DFT results

| formula | case | method | remark | result |
|---|---|---|---|---|
| otherwise H-covered Si(001)-2×1 | cell's unreacted Si-H bonds (14, held in place) around the step Cl* + H* → HCl(g) (with both atoms from the first of two neighbouring top atoms that aren't dimerised (SiH-Cl and SiH-H); each site atom also has an outer H), 2.4 nm² cell | PBEsol Born charges | not checked against measurements; the product may have lower forms; rough, from few k-points | total integrated IR intensity of their stretching bands after the step (out-of-plane polarization) 180 km/mol |
| a-SiO2 (4.1 OH/nm²) | cell's unreacted O-H bonds (4, held in place) around the step O-H* + SiH2I2 → O-SiH2I* + HI, A_cell = 1.5 nm² | PBEsol Born charges | not checked against measurements; one small patch, and a learned potential made the glass; rough, from few k-points | pre-reaction IR intensity summed over their stretching modes, with the field perpendicular to the surface 34 km/mol |